Simulation summary

Compound, Case, Method, Remark, Activation energy (Ea) relative to the adsorbed reactant state [eV]
reaction Al(CH3CH(CH2)CH3)3* → Al(CH3CH(CH2)CH3)2* + CH3CH(CH2)CH3* on Al/Ni-terminated NiAl(110) precovered with 1.8 dmap per nm², "1.64 nm² cell, dmap: 1-dimethylamino-2-propoxide", rev-vdW-DF2, "this method missed its lab check on clean surfaces' barriers; the layer rearranges into a higher form than its reference, and a lower one may exist; the search may have missed a lower arrangement of the layer", 0.62
the reaction HCOOH* → HCO* + OH* on Ru(10-15) precovered with 2.2 tmm per nm², "1.35 nm² cell, tmm: trimethylenemethane", rev-vdW-DF2, this method missed its lab check on clean surfaces' barriers; the layer rearranges into a lower form than its reference; an adsorbed state may be short-lived; the layer has a lower arrangement that the search missed; counts from the reactant's rearranged layer; the search may have missed a lower arrangement of the layer, 0.56